Relaxed structures from a DFT study of an O vacancy near the interface of HfO2 on Ge(001)

They can include metastable forms and reference structures, such as a clean host or a free molecule. Learned potentials proposed many of the starting structures, and made any amorphous part.

A periodic cell (Ge88H4Hf37O85, charge +2), relaxed in r2SCAN:
214
Lattice="11.3521 0 0 0 11.3521 0 -0.0988 -0.4446 27.7928" pbc="T T T"
Ge 10.859 3.197 0.45
Ge 11.022 8.807 0.389
Ge 3.318 5.032 0.547
Ge 5.997 7.861 0.466
Ge 8.724 0.062 0.607
Ge 5.137 3.292 0.636
Ge 8.309 5.437 0.713
Ge 2.91 11.116 0.699
Ge 7.063 9.838 1.65
Ge 1.311 4.3 1.799
Ge 9.826 7.115 1.758
Ge 4.16 1.475 1.898
Ge 4.205 6.922 1.873
Ge 1.215 9.895 1.945
Ge 9.921 1.547 2.067
Ge 6.883 4.122 2.129
Ge 11.291 5.738 3.23
Ge 2.779 8.444 3.246
Ge 8.425 8.509 3.25
Ge 5.617 11.246 3.172
Ge 2.612 2.774 3.311
Ge 11.308 0.038 3.421
Ge 8.391 2.778 3.472
Ge 5.57 5.663 3.471
Ge 6.968 1.291 4.749
Ge 4.1 4.181 4.74
Ge 9.87 4.303 4.725
Ge 1.338 7.074 4.717
Ge 4.194 9.893 4.676
Ge 9.836 9.9 4.719
Ge 7.035 7.117 4.766
Ge 1.356 1.401 4.861
Ge 5.557 2.76 6.128
Ge 2.731 5.634 6.143
Ge 11.276 8.491 6.128
Ge 2.808 -0.051 6.178
Ge 8.417 -0.071 6.164
Ge 11.259 2.855 6.187
Ge 8.454 5.696 6.17
Ge 5.6 8.506 6.166
Ge 7.01 4.212 7.521
Ge 4.155 7.055 7.549
Ge 4.213 1.371 7.617
Ge 9.828 1.392 7.564
Ge 1.349 4.25 7.611
Ge 9.879 7.088 7.601
Ge 1.345 9.879 7.558
Ge 7.031 9.892 7.613
Ge 5.582 5.623 8.947
Ge 5.64 -0.04 9.028
Ge 11.268 -0.05 8.953
Ge 2.791 2.818 9
Ge 8.434 2.83 8.98
Ge 11.285 5.662 9.017
Ge 2.736 8.451 8.987
Ge 8.475 8.505 9.034
Ge 1.342 1.369 10.333
Ge 7.017 7.035 10.344
Ge 7.062 1.401 10.425
Ge 9.897 4.214 10.417
Ge 4.18 9.864 10.367
Ge 4.198 4.244 10.454
Ge 1.312 7.079 10.47
Ge 9.902 9.925 10.489
Ge 2.753 -0.043 11.724
Ge -0.019 2.742 11.803
Ge 5.648 2.799 11.845
Ge 8.465 5.677 11.767
Ge 5.586 8.421 11.756
Ge 8.528 0.064 11.888
Ge 2.696 5.62 11.865
Ge 11.305 8.505 11.972
Ge 7.006 9.94 13.083
Ge 4.114 1.387 13.152
Ge 7.245 4.107 13.204
Ge 4.153 7.014 13.226
Ge 1.289 4.188 13.297
Ge 9.845 7.022 13.334
Ge 1.452 9.973 13.316
Ge 10.012 1.395 13.4
Ge 5.829 5.667 14.325
Ge 5.456 -0.145 14.442
Ge 10.788 5.14 14.54
Ge 8.141 8.366 14.536
Ge 3.155 8.783 14.601
Ge 2.605 2.592 14.662
Ge 9.127 3.308 14.663
O 6.712 7.237 14.742
Ge 0.257 0.155 14.858
O 4.355 10.021 15.259
O 1.462 1.403 15.514
H 6.26 0.539 15.561
O 5.759 5.224 16.045
H 11.242 5.424 15.959
O 3.55 2.881 16.089
O 2.526 8.486 16.187
O 2.968 5.668 16.318
O 8.013 8.785 16.266
O 10.858 10.89 16.294
O 8.817 2.984 16.405
O 8.406 5.901 16.684
Hf 6.535 7.107 16.892
O 11.285 7.998 17.069
O 4.903 8.056 17.233
O 4.285 0.548 17.373
O 8.013 0.501 17.41
Hf 1.821 6.94 17.396
O 5.784 3.031 17.492
Hf 7.502 4.169 17.495
Hf 3.969 4.436 17.491
O 2.046 10.691 17.48
Hf 3.952 9.796 17.581
Hf 2.385 1.354 17.709
O 0.235 5.695 17.831
Hf 6.166 1.107 17.955
Hf 0.241 9.819 17.978
O 2.159 3.375 18.058
Hf 8.114 9.859 18.102
Hf 9.796 6.805 18.162
O 6.085 10.266 18.204
Hf 9.708 1.592 18.362
O 5.833 5.623 18.397
O 7.635 7.683 18.532
O 0.472 1.221 18.562
O 9.838 10.944 18.715
O 1.971 8.402 18.823
O 10.446 3.501 18.928
O 2.794 5.706 18.854
O 8.023 2.66 18.986
O 8.319 5.207 19.013
O 9.851 8.69 18.998
Hf 0.875 4.351 19.228
O 3.967 9.939 19.605
O 2.828 1.141 19.759
O 4.224 3.745 19.828
O 5.767 0.953 19.879
O 10.271 6.215 20.037
Hf 6.803 6.389 19.97
O 0.568 10.245 20.012
O 7.787 10.188 20.107
Hf 9.085 3.948 20.475
O 10.066 1.463 20.558
O 6.025 8.147 20.558
Hf 5.764 10.22 20.584
Hf 0.947 0.919 20.688
O 1.236 2.955 20.747
Hf 2.434 9.09 20.724
Hf 9.706 10.057 20.741
Hf 4.411 2.07 20.837
Hf 3.42 5.425 20.806
O 1.296 5.495 20.992
O 3.37 7.355 21.274
O 7.785 5.263 21.363
O 5.36 5.764 21.484
Hf 10.93 6.657 21.848
O 9.474 8.396 21.833
O 10.485 4.384 21.855
O 0.875 8.272 22.04
O 1.991 10.833 22.003
O 4.184 9.504 22.056
O 8.224 2.946 22.221
O 10.827 10.993 22.244
O 5.416 0.262 22.266
O 8.302 -0.06 22.418
O 5.364 3.083 22.435
Hf 5.168 7.697 22.409
O 3.235 1.748 22.457
Hf 0.964 3.939 22.538
Hf 9.554 1.436 22.559
O 3.031 4.435 22.555
Hf 6.802 4.364 22.887
O 6.727 9.106 22.852
O 0.307 1.96 22.984
Hf 3.609 -0.16 23.305
O 9.511 6.418 23.295
O 6.831 6.574 23.416
Hf 0.642 9.77 23.404
O 0.58 5.758 23.621
Hf 8.414 8.168 23.662
Hf 6.75 -0.287 23.791
Hf 3.802 3.171 23.899
O 4.628 7.359 24.35
O 2.498 9.686 24.254
O 10.358 8.987 24.405
O 9.636 1.017 24.627
O 1.769 3.643 24.559
O 5.215 4.561 24.58
O 7.019 1.563 24.666
O 4.966 10.425 24.693
O 2.864 1.345 24.834
O 10.109 3.434 24.791
O 7.755 4.388 24.925
O 8.048 9.898 24.931
Hf 0.845 1.768 24.965
Hf 9.663 5.42 24.971
O 0.41 -0.257 25.064
Hf 6.247 6.207 25.312
Hf 1.523 5.716 25.432
O 8.254 6.954 25.466
Hf 3.761 8.757 25.529
Hf 8.515 2.426 25.602
Hf 9.815 10.58 25.581
O 2.233 7.491 25.816
O 11.145 5.717 26.308
O 5.394 7.685 26.607
O 2.896 4.808 26.657
O 8.597 0.607 26.919
O 0.122 1.994 26.856
H 0.259 8.028 26.872
H 5.541 2.461 27.026
O 3.651 9.71 27.378
O 9.151 3.652 27.526
O 6.875 5.904 27.599
O 9.871 9.799 27.595

A periodic cell (Ge88H4Hf37O85), relaxed in r2SCAN:
214
Lattice="11.3521 0 0 0 11.3521 0 -0.0988 -0.4446 27.7928" pbc="T T T"
Ge 10.815 3.284 0.422
Ge 5.964 7.905 0.483
Ge 11.085 8.928 0.485
Ge 8.687 0.083 0.633
Ge 5.05 3.228 0.735
Ge 3.303 5.057 0.658
Ge 8.291 5.486 0.713
Ge 9.838 7.16 1.748
Ge 7.027 9.868 1.691
Ge 3.962 1.294 1.784
Ge 1.421 10.163 1.798
Ge 1.278 4.312 1.854
Ge 4.195 6.966 1.927
Ge 9.922 1.583 2.047
Ge 6.853 4.144 2.106
Ge 5.551 -0.038 3.138
Ge 2.726 8.543 3.18
Ge 2.616 2.733 3.284
Ge 11.26 5.773 3.252
Ge 8.418 8.521 3.251
Ge 11.334 0.041 3.363
Ge 8.376 2.811 3.452
Ge 5.572 5.681 3.485
Ge 6.954 1.291 4.712
Ge 4.078 4.177 4.715
Ge 9.851 4.317 4.729
Ge 1.358 7.124 4.682
Ge 4.185 9.91 4.652
Ge 9.845 9.934 4.69
Ge 7.029 7.137 4.776
Ge 1.322 1.418 4.851
Ge 8.412 -0.051 6.14
Ge 5.55 2.761 6.104
Ge 2.72 5.649 6.115
Ge 11.273 8.508 6.105
Ge 2.789 -0.042 6.154
Ge 11.242 2.866 6.189
Ge 8.44 5.707 6.176
Ge 5.577 8.527 6.157
Ge 6.994 4.21 7.514
Ge 4.147 7.056 7.537
Ge 1.339 9.885 7.549
Ge 4.201 1.373 7.597
Ge 9.817 1.391 7.561
Ge 1.347 4.262 7.595
Ge 9.881 7.098 7.589
Ge 7.026 9.904 7.592
Ge 5.568 5.621 8.939
Ge 11.262 -0.051 8.951
Ge 5.626 -0.042 9.014
Ge 2.781 2.815 8.987
Ge 8.421 2.828 8.976
Ge 11.281 5.662 9.009
Ge 2.725 8.447 8.979
Ge 8.467 8.512 9.017
Ge 1.342 1.359 10.334
Ge 7.015 7.032 10.327
Ge 7.052 1.391 10.416
Ge 4.186 4.235 10.445
Ge 9.896 4.204 10.411
Ge 4.172 9.855 10.363
Ge 1.308 7.069 10.469
Ge 9.899 9.917 10.483
Ge 2.745 -0.061 11.735
Ge 5.577 8.403 11.748
Ge -0.027 2.719 11.811
Ge 5.633 2.785 11.832
Ge 8.466 5.678 11.752
Ge 8.523 0.053 11.88
Ge 2.687 5.6 11.868
Ge 11.299 8.491 11.97
Ge 7.006 9.918 13.067
Ge 4.112 1.37 13.159
Ge 7.242 4.095 13.164
Ge 4.152 6.986 13.227
Ge 1.281 4.165 13.308
Ge 9.845 7.009 13.338
Ge 1.446 9.941 13.333
Ge 10.006 1.362 13.415
Ge 5.838 5.637 14.317
Ge 5.46 -0.175 14.431
Ge 10.774 5.118 14.546
Ge 8.139 8.354 14.533
Ge 9.101 3.293 14.633
Ge 3.149 8.738 14.621
Ge 2.593 2.557 14.676
O 6.719 7.21 14.727
Ge 0.238 0.094 14.893
O 4.367 9.98 15.247
O 1.457 1.348 15.529
H 6.276 0.501 15.553
O 5.793 5.185 16.037
H 11.225 5.39 15.967
O 3.525 2.826 16.12
O 2.566 8.437 16.227
O 7.981 8.772 16.258
O 10.874 10.799 16.336
O 8.745 2.977 16.358
O 2.973 5.607 16.362
O 8.427 5.883 16.684
Hf 6.555 7.082 16.876
O -0.009 7.897 17.03
O 4.919 8.008 17.238
O 4.309 0.502 17.324
Hf 1.817 6.883 17.433
O 8.072 0.462 17.458
O 5.781 2.985 17.499
Hf 7.489 4.143 17.487
Hf 3.973 4.381 17.54
O 2.068 10.629 17.529
Hf 3.995 9.766 17.561
Hf 2.413 1.296 17.679
Hf 6.194 1.05 17.925
O 0.242 5.631 17.937
Hf 0.241 9.702 18.027
O 2.181 3.313 18.104
Hf 8.166 9.79 18.139
Hf 9.804 6.706 18.198
O 6.105 10.229 18.177
O 5.835 5.576 18.389
Hf 9.734 1.53 18.452
O 7.618 7.653 18.534
O 0.499 1.187 18.564
O 9.861 10.884 18.803
O 2.787 5.655 18.903
O 1.883 8.319 18.893
O 9.854 8.608 18.86
O 8.035 2.652 18.999
O 10.457 3.443 18.978
O 8.33 5.194 18.994
Hf 0.895 4.253 19.295
O 3.97 9.869 19.582
O 2.886 1.099 19.726
O 5.766 0.923 19.832
O 4.242 3.737 19.84
Hf 6.792 6.372 19.955
O 0.575 10.196 20.062
O 7.772 10.158 20.117
O 10.222 6.141 20.171
Hf 9.038 3.921 20.485
O 5.999 8.114 20.521
Hf 1.014 0.841 20.642
O 10.094 1.335 20.585
Hf 5.774 10.19 20.571
Hf 4.44 2.047 20.832
O 1.298 2.865 20.824
Hf 3.425 5.411 20.848
Hf 2.45 9.076 20.75
Hf 9.63 10.372 20.91
O 1.242 5.438 21.047
O 3.377 7.333 21.319
O 7.801 5.292 21.354
O 5.372 5.748 21.501
O 10.469 3.827 21.898
Hf 11.015 6.766 21.876
O 9.615 8.576 21.871
O 2.068 10.825 21.976
O 4.218 9.501 22.051
O 5.488 0.278 22.202
O 8.105 2.938 22.169
O 0.968 8.299 22.151
O 10.952 -0.161 22.348
O 8.424 0.086 22.346
O 5.378 3.107 22.402
Hf 5.21 7.708 22.42
O 3.284 1.732 22.467
Hf 1.024 3.867 22.626
O 3.05 4.41 22.561
Hf 9.746 1.768 22.717
O 6.797 9.178 22.722
Hf 6.789 4.41 22.868
O 9.522 6.431 23.194
Hf 3.715 -0.159 23.283
O 0.45 1.991 23.34
O 6.871 6.642 23.379
Hf 0.663 9.865 23.455
O 0.482 5.64 23.605
Hf 8.446 8.21 23.606
Hf 6.873 -0.198 23.714
Hf 3.926 3.174 23.912
O 4.694 7.398 24.341
O 2.504 9.868 24.325
O 10.385 9.043 24.424
O 9.767 3.371 24.499
O 5.202 4.643 24.541
O 9.339 0.959 24.596
O 5.073 10.401 24.607
O 6.794 1.655 24.681
O 1.927 3.668 24.652
O 3.182 1.382 24.898
Hf 9.629 5.395 24.881
O 8.028 9.878 24.881
O 7.649 4.483 24.963
O 0.342 -0.16 25.122
Hf 1.207 1.698 25.192
Hf 6.288 6.271 25.312
Hf 1.524 5.708 25.446
O 8.307 6.981 25.398
Hf 3.775 8.814 25.536
Hf 8.335 2.426 25.606
O 2.223 7.508 25.603
Hf 9.763 10.61 25.599
O 11.09 5.64 26.228
O 5.385 7.721 26.612
O 0.039 2.237 26.732
O 2.809 4.966 26.803
O 8.504 0.618 26.928
H 0.155 8.021 26.923
H 5.456 2.556 27.083
O 3.56 9.742 27.29
O 9.105 3.701 27.479
O 6.888 5.982 27.584
O 9.837 9.841 27.604
Ge 2.476 -0.269 27.768

A periodic cell (Ge88H4Hf37O85, charge -2), relaxed in r2SCAN:
214
Lattice="11.3521 0 0 0 11.3521 0 -0.0988 -0.4446 27.7928" pbc="T T T"
Ge 0.6 2.033 0.542
Ge 8.06 5.439 0.526
Ge 5.797 7.865 0.522
Ge 11.054 8.676 0.473
Ge 2.378 0.093 0.639
Ge 5.009 3.096 0.593
Ge 3.215 4.855 0.586
Ge 8.801 11.202 0.697
Ge 9.763 6.923 1.675
Ge 7.053 9.703 1.71
Ge 4.109 1.262 1.914
Ge 1.412 3.921 1.917
Ge 4.12 6.745 1.908
Ge 6.831 3.965 1.997
Ge 1.24 9.797 2.017
Ge 10.118 1.314 2.074
Ge 11.261 5.499 3.118
Ge 2.76 8.312 3.239
Ge 8.457 8.339 3.248
Ge 5.625 11.141 3.175
Ge 8.465 2.676 3.3
Ge 5.594 5.506 3.433
Ge 2.775 2.614 3.471
Ge 11.323 11.171 3.562
Ge 1.328 6.88 4.641
Ge 7.045 1.192 4.669
Ge 9.873 4.146 4.683
Ge 7.046 6.971 4.748
Ge 4.2 9.751 4.661
Ge 4.197 4.069 4.825
Ge 9.831 9.714 4.791
Ge 1.398 1.247 4.919
Ge 5.682 2.652 6.139
Ge 2.765 5.534 6.136
Ge 8.503 5.577 6.141
Ge 11.323 8.315 6.122
Ge 5.635 8.408 6.136
Ge 11.299 2.749 6.175
Ge 2.877 11.175 6.2
Ge 8.45 11.198 6.151
Ge 7.081 4.127 7.54
Ge 4.194 6.973 7.536
Ge 1.391 9.752 7.545
Ge 4.284 1.27 7.611
Ge 9.874 1.293 7.561
Ge 1.385 4.15 7.605
Ge 9.92 6.961 7.61
Ge 7.058 9.808 7.593
Ge -0.005 -0.122 8.931
Ge 5.656 5.579 8.934
Ge 5.717 -0.104 9.03
Ge 2.879 2.765 8.972
Ge 8.519 2.769 8.983
Ge 0.015 5.587 9.023
Ge 2.806 8.378 8.992
Ge 8.551 8.462 8.995
Ge 1.423 1.312 10.31
Ge 7.086 7.017 10.334
Ge 7.138 1.355 10.427
Ge 4.264 4.211 10.44
Ge 9.972 4.156 10.419
Ge 4.247 9.812 10.364
Ge 1.383 7.028 10.484
Ge 9.972 9.875 10.481
Ge 2.853 -0.073 11.713
Ge 8.574 5.693 11.739
Ge 0.065 2.7 11.783
Ge 5.738 2.792 11.813
Ge 5.672 8.416 11.769
Ge 8.651 0.064 11.879
Ge 2.802 5.615 11.872
Ge 0.068 8.519 11.964
Ge 4.198 1.39 13.116
Ge 7.088 9.98 13.075
Ge 7.337 4.117 13.153
Ge 1.37 4.158 13.245
Ge 4.225 7.036 13.27
Ge 9.948 7.05 13.323
Ge 1.558 9.992 13.348
Ge 10.123 1.394 13.446
Ge 5.97 5.718 14.28
Ge 5.571 -0.068 14.44
Ge 10.898 5.154 14.492
Ge 8.282 8.463 14.529
Ge 2.746 2.651 14.616
Ge 9.204 3.354 14.614
O 6.85 7.304 14.715
Ge 3.271 8.849 14.659
Ge 0.467 0.253 14.893
O 4.447 10.14 15.307
H 6.336 0.622 15.585
O 1.696 1.474 15.628
O 3.882 3.284 15.742
H 0.037 5.442 15.896
O 5.93 5.308 16.025
O 8.8 3.089 16.345
O 3.059 5.852 16.272
O 2.636 8.593 16.269
O 8.074 8.909 16.273
O 11.058 10.906 16.294
O 8.524 6.028 16.668
Hf 6.65 7.209 16.839
O -0.018 8.011 17.026
O 5.055 8.204 17.197
Hf 4.074 4.552 17.35
Hf 7.538 4.259 17.42
Hf 1.861 7.002 17.403
O 8.065 0.613 17.514
O 4.342 0.705 17.455
O 5.822 3.139 17.504
Hf 4.094 9.92 17.579
O 2.131 10.7 17.602
Hf 2.398 1.321 17.925
O 2.342 3.373 17.896
O 0.294 5.727 17.884
Hf 0.297 9.815 17.964
Hf 6.233 1.262 18.082
Hf 8.142 9.943 18.126
Hf 9.864 6.8 18.17
O 6.152 10.408 18.259
O 5.825 5.746 18.352
Hf 9.718 1.643 18.539
O 7.676 7.809 18.531
O 0.479 1.35 18.644
O 9.909 10.945 18.693
O 2.855 5.701 18.8
O 10.463 3.588 18.909
O 8.296 5.323 18.942
O 1.901 8.396 18.886
O 8.014 2.784 18.977
O 9.974 8.669 19.028
Hf 0.994 4.273 19.124
O 4.022 9.956 19.608
O 2.827 1.133 19.915
Hf 6.786 6.537 19.916
O 5.791 1.031 19.989
O 4.235 3.746 19.966
O 0.602 10.34 20.014
O 10.214 6.18 20.085
O 7.888 10.247 20.176
Hf 9.113 4.162 20.427
O 5.981 8.249 20.537
O 10.02 1.544 20.631
O 1.214 2.964 20.717
Hf 2.428 9.175 20.715
Hf 9.82 9.95 20.711
Hf 5.822 10.312 20.687
Hf 3.4 5.466 20.785
Hf 0.859 0.959 20.861
O 1.292 5.453 20.86
Hf 4.4 2.099 21.014
O 7.857 5.552 21.312
O 3.321 7.415 21.279
O 5.353 5.836 21.44
O 10.463 4.411 21.915
Hf 10.856 6.647 21.929
O 0.746 8.333 21.927
O 9.38 8.351 21.855
O 8.083 3.152 22.003
O 4.134 9.615 22.041
O 1.895 10.877 22.067
O 10.696 10.983 22.257
O 5.308 0.378 22.352
Hf 5.087 7.813 22.402
O 3.109 1.8 22.534
Hf 0.98 3.983 22.485
O 3.024 4.475 22.534
O 8.065 0.347 22.561
O 5.299 3.174 22.648
Hf 9.408 1.722 22.677
Hf 6.744 4.577 22.709
O 6.666 9.294 22.756
O 0.252 1.967 22.947
Hf 3.535 -0.118 23.367
O 0.761 5.862 23.443
O 6.686 6.764 23.355
Hf 0.562 9.748 23.387
O 9.489 6.405 23.456
Hf 8.307 8.164 23.675
Hf 6.668 -0.209 23.894
Hf 3.711 3.282 24.013
O 2.426 9.636 24.163
O 4.53 7.537 24.326
O 10.299 8.943 24.391
O 9.512 3.362 24.463
O 1.622 3.643 24.513
O 7.239 4.658 24.641
O 9.63 0.944 24.681
O 4.856 10.488 24.747
O 2.817 1.362 24.919
Hf 0.838 1.685 24.929
O 4.676 4.776 24.915
O 7.996 9.899 24.901
O 6.916 1.541 24.966
O 0.389 -0.321 25.07
Hf 9.211 5.341 25.115
Hf 5.963 6.323 25.292
Hf 1.367 5.69 25.405
O 8.019 7.038 25.485
Hf 3.542 8.85 25.643
Hf 9.793 10.496 25.601
Hf 8.497 2.229 25.814
O 2.135 7.445 25.818
O 10.918 5.661 26.099
O -0.047 2.064 26.701
O 5.127 7.822 26.695
O 2.448 4.721 26.814
O 8.556 4.046 26.929
O 8.63 0.447 27.017
H 5.394 2.259 26.98
H 0.32 7.868 26.979
O 2.975 10.083 27.117
O 6.609 5.987 27.554
O 9.87 9.61 27.565

A periodic cell (Ge88H4Hf37O85, charge -1, net moment 1 μB), relaxed in r2SCAN:
214
Lattice="11.3521 0 0 0 11.3521 0 -0.0988 -0.4446 27.7928" pbc="T T T"
Ge 11.024 3.403 0.295
Ge 2.668 0.003 0.428
Ge 11.014 8.855 0.448
Ge 8.132 5.503 0.547
Ge 5.851 7.978 0.509
Ge 8.793 0.167 0.712
Ge 5.104 3.251 0.714
Ge 3.236 4.974 0.693
Ge 9.811 7.034 1.686
Ge 7.099 9.868 1.675
Ge 4.143 1.357 1.899
Ge 4.171 6.898 1.93
Ge 1.302 9.943 1.93
Ge 10.246 1.644 2.007
Ge 1.374 4.027 1.99
Ge 6.937 4.093 2.095
Ge 11.325 5.653 3.195
Ge 8.46 8.455 3.226
Ge 5.648 11.241 3.181
Ge 2.751 8.428 3.254
Ge 11.327 -0.032 3.437
Ge 2.782 2.688 3.446
Ge 8.519 2.737 3.377
Ge 5.624 5.629 3.465
Ge 7.058 1.283 4.698
Ge 9.893 4.277 4.722
Ge 1.344 7.021 4.701
Ge 9.875 9.837 4.728
Ge 4.214 9.868 4.67
Ge 4.208 4.142 4.804
Ge 7.071 7.09 4.765
Ge 1.394 1.329 4.887
Ge 8.46 -0.099 6.146
Ge 5.674 2.725 6.15
Ge 2.765 5.596 6.133
Ge 11.308 8.432 6.14
Ge 2.846 -0.098 6.208
Ge 11.298 2.82 6.178
Ge 8.488 5.667 6.178
Ge 5.623 8.482 6.156
Ge 4.188 7.021 7.541
Ge 4.275 1.342 7.613
Ge 9.869 1.355 7.557
Ge 1.389 4.216 7.61
Ge 7.07 4.182 7.552
Ge 9.917 7.05 7.618
Ge 1.38 9.828 7.569
Ge 7.065 9.872 7.602
Ge 5.615 5.595 8.948
Ge 5.684 -0.07 9.04
Ge 11.307 -0.083 8.951
Ge 2.837 2.784 8.997
Ge 8.491 2.796 8.991
Ge -0.027 5.623 9.031
Ge 2.773 8.406 8.991
Ge 8.508 8.485 9.033
Ge 1.381 1.335 10.332
Ge 7.048 7.016 10.344
Ge 7.112 1.377 10.436
Ge 9.937 4.175 10.429
Ge 4.211 9.827 10.363
Ge 4.231 4.218 10.456
Ge 1.352 7.051 10.483
Ge 9.941 9.904 10.495
Ge 2.778 -0.091 11.722
Ge 0.015 2.704 11.81
Ge 5.677 2.768 11.844
Ge 8.497 5.651 11.761
Ge 5.616 8.399 11.761
Ge 8.587 0.051 11.907
Ge 2.725 5.585 11.877
Ge -0.007 8.491 11.983
Ge 4.132 1.346 13.129
Ge 7.045 9.93 13.074
Ge 7.266 4.091 13.197
Ge 4.171 6.999 13.232
Ge 1.311 4.148 13.294
Ge 9.883 7 13.325
Ge 1.474 9.969 13.36
Ge 10.068 1.38 13.451
Ge 5.857 5.663 14.311
Ge 5.493 -0.155 14.432
Ge 10.823 5.123 14.537
Ge 8.189 8.361 14.517
Ge 2.668 2.587 14.633
Ge 3.184 8.765 14.622
Ge 9.144 3.312 14.659
O 6.751 7.242 14.719
Ge 0.333 0.173 14.96
O 4.409 9.999 15.26
H 6.284 0.554 15.55
O 1.589 1.402 15.605
O 3.834 3.166 15.753
O 5.801 5.268 16.041
H 11.273 5.418 15.954
O 2.582 8.503 16.227
O 8.06 8.802 16.241
O 2.979 5.731 16.272
O 8.816 3.017 16.391
O 10.921 10.903 16.397
O 8.447 5.933 16.683
Hf 6.593 7.128 16.866
O -0.024 7.986 17.083
O 4.924 8.006 17.269
O 4.265 0.599 17.353
Hf 4.047 4.461 17.355
Hf 1.846 6.947 17.42
O 8.075 0.559 17.491
O 5.844 3.033 17.463
Hf 7.546 4.189 17.513
Hf 4.047 9.788 17.562
O 2.08 10.604 17.578
Hf 6.163 1.104 17.933
Hf 2.363 1.23 17.889
O 2.299 3.288 17.884
O 0.285 5.685 17.894
O 6.114 10.293 17.958
Hf 0.241 9.777 18.087
Hf 8.153 9.882 18.087
Hf 9.846 6.792 18.21
O 5.903 5.609 18.383
Hf 9.717 1.614 18.508
O 7.643 7.731 18.516
O 0.465 1.222 18.655
O 2.863 5.638 18.791
O 10.52 3.539 18.917
O 1.891 8.328 18.927
O 9.825 10.966 18.893
O 8.075 2.762 19.035
O 8.389 5.274 18.992
O 9.857 8.698 18.975
Hf 1.028 4.245 19.14
O 4.012 9.877 19.601
O 5.747 0.904 19.849
O 4.246 3.686 19.84
O 2.836 1.062 19.865
Hf 6.84 6.454 19.938
O 10.279 6.234 20.12
O 7.691 10.116 20.053
O 0.622 10.26 20.081
Hf 9.205 4.071 20.475
O 5.962 8.142 20.535
O 10.09 1.599 20.658
O 1.268 2.912 20.724
Hf 5.749 10.215 20.684
Hf 0.891 0.892 20.837
Hf 3.46 5.405 20.768
Hf 2.412 9.094 20.77
Hf 4.431 2.042 20.89
O 1.352 5.425 20.883
Hf 9.542 10.138 20.889
O 7.916 5.448 21.341
O 3.365 7.333 21.295
O 5.414 5.754 21.442
O 10.548 4.396 21.946
O 9.447 8.404 21.905
Hf 10.964 6.637 21.956
O 8.196 3.035 22.088
O 0.86 8.315 22.117
O 4.128 9.507 22.093
O 1.961 10.837 22.096
O 8.3 0.013 22.221
O 10.794 -0.27 22.282
O 5.428 0.271 22.263
Hf 5.145 7.709 22.413
O 3.232 1.718 22.493
O 5.396 3.097 22.457
Hf 1.086 3.94 22.505
O 3.138 4.367 22.477
Hf 9.559 1.632 22.706
Hf 6.798 4.482 22.703
O 6.716 9.178 22.738
O 0.313 2.008 23.06
Hf 3.639 -0.164 23.351
O 6.761 6.635 23.405
O 0.858 5.796 23.464
O 9.599 6.382 23.478
Hf 0.575 9.825 23.467
Hf 8.367 8.089 23.703
Hf 6.833 -0.245 23.781
Hf 3.916 3.153 23.946
O 4.578 7.416 24.336
O 2.376 9.88 24.416
O 8.836 0.778 24.5
O 1.861 3.641 24.528
O 10.287 9.025 24.451
O 9.635 3.145 24.606
O 7.415 4.369 24.619
O 4.993 10.361 24.648
O 6.433 1.609 24.721
O 4.898 4.668 24.804
O 3.067 1.337 24.917
O 0.097 -0.054 25.006
Hf 1.118 1.742 25.037
O 7.898 9.728 24.954
Hf 9.363 5.228 25.113
Hf 6.059 6.245 25.333
Hf 1.512 5.696 25.408
O 8.111 6.85 25.504
Hf 8.013 2.398 25.588
Hf 3.692 8.819 25.588
Hf 9.615 10.586 25.601
O 2.181 7.498 25.738
O 11.049 5.546 26.106
O 5.262 7.762 26.622
O 0.562 2.107 26.849
O 8.432 4.115 26.883
O 2.634 4.861 26.862
H 0.166 8.015 26.898
O 8.468 0.646 26.96
H 5.521 2.447 27.09
O 3.561 9.731 27.386
O 6.645 6.031 27.645
O 9.828 9.831 27.591
